Computed values

Formula & Space group & Case & Functional & Result \\
\hline
Mn$_3$SbTe$_3$ & No. 176 & (11$\bar{2}$0) slab, Mn (out of MnTe) termination above Te (out of MnTe), Te (out of MnTe), Te, Mn (out of MnTe) and Mn and, on the other side, Te (out of MnTe) termination above Mn (out of MnTe), Mn (out of MnTe), Te, Te (out of MnTe) and Mn & r2SCAN+rVV10 & average surface energy 0.48 J m⁻²; mean direction-averaged surface stress (tensile positive) 0.3 N/m \\
Nb$_5$MoSn$_2$ & No. 115 & (100) slab, a half-occupied layer of Nb termination above NbMoSn and, on the other side, a half-occupied layer of Nb termination above Nb$_2$Sn & DFT (r2SCAN) & average surface energy 2.16 J m⁻²; mean direction-averaged surface stress (tensile positive) 2.8 N/m \\
Y$_3$Co$_{11}$B$_4$ & No. 191 & (10$\bar{1}$0) slab, CoB$_2$ termination above 6 Co and, on the other side, Y$_3$Co$_3$ termination above CoB$_2$ & DFT (r2SCAN) & average surface energy 2.31 J m⁻²; mean direction-averaged surface stress (tensile positive) 1.9 N/m \\
AgZn2GaO4 & I-42m & (110) surface, ending in O over 2 Zn and, on the other side, ending in AgGaO2 over O & DFT (r2SCAN) & average surface energy 1.09 J m⁻²; occupied surface-state energy referenced to the valence band top 0.13 eV; mean direction-averaged surface stress (tensile positive) -0.2 N/m \\
Ag$_3$AsO$_4$ & No. 218 & (211) slab, 2 O termination above Ag and, on the other side, O termination above Ag & DFT (r2SCAN) & average surface energy 0.54 J m⁻²; mean direction-averaged surface stress (tensile positive) 0.0 N/m \\
Ba4SrCa4 & I4/mmm & (100) surface, ending in 2 Ca over Ba and, on the other side, ending in Ba2Sr over 2 Ca & DFT (r2SCAN) & average surface energy 0.43 J m⁻²; mean direction-averaged surface stress (tensile positive) 0.2 N/m \\
AgScSnS$_4$ & No. 74 & (110) slab, a half-occupied layer of Ag termination above 2 S & DFT (r2SCAN) & average surface energy 0.47 J m⁻²; occupied surface-state energy referenced to the valence band top 0.14 eV; mean direction-averaged surface stress (tensile positive) 0.8 N/m \\
Ga$_2$SnTe & No. 122 & (101) slab, Ga termination above Te and, on the other side, Te termination above Ga & r2SCAN+rVV10 & average surface energy 0.72 J m⁻²; mean direction-averaged surface stress (tensile positive) 1.1 N/m \\
SrAu$_4$Cd$_2$ & No. 139 & (110) slab, SrAu$_2$ termination above Au and, on the other side, Au termination above 2 Cd & DFT (r2SCAN) & average surface energy 0.76 J m⁻²; mean direction-averaged surface stress (tensile positive) 1.5 N/m \\
Sr21In8Pb7 & Fm-3m & (100) surface, ending in 4 Sr over 4 Sr and 4 In and, on the other side, ending in Sr5Pb5 over 4 Sr & DFT (r2SCAN) & average surface energy 0.59 J m⁻²; mean direction-averaged surface stress (tensile positive) 0.0 N/m \\
B2 CoAl & Pm-3m & (100) surface, ending in Co over Al and, on the other side, ending in Al over Co & DFT (r2SCAN) & average surface energy 2.91 J m⁻²; mean direction-averaged surface stress (tensile positive) 2.4 N/m \\
CuGe$_2$As$_3$ & No. 44 & (011) slab, As termination above Ge and, on the other side, Cu termination above As & DFT (r2SCAN) & average surface energy 0.79 J m⁻²; mean direction-averaged surface stress (tensile positive) 2.4 N/m \\
La2Pd3AlSi4 & P-4m2 & (001) surface, ending in half a plane of La over Pd and, on the other side, ending in half a plane of La over Si & DFT (r2SCAN) & average surface energy 1.58 J m⁻²; mean direction-averaged surface stress (tensile positive) 1.0 N/m \\
CsCl-type ScAg & - & (100) slab, Sc termination above Ag and, on the other side, Ag termination above Sc & DFT (r2SCAN) & average surface energy 1.44 J m⁻²; mean direction-averaged surface stress (tensile positive) 1.3 N/m \\
YMgTl & P-62m & (10-10) surface, ending in YMgTl over Mg and, on the other side, ending in Mg over Tl & DFT (r2SCAN) & average surface energy 1.19 J m⁻²; mean direction-averaged surface stress (tensile positive) 0.7 N/m \\
SrSc$_3$(BO$_3$)$_4$ & No. 155 & (11$\bar{2}$0) slab, O termination above 2 O and Sc and, on the other side, 4 O termination above 2 Sc & DFT (r2SCAN) & average surface energy 1.15 J m⁻²; mean direction-averaged surface stress (tensile positive) 0.5 N/m \\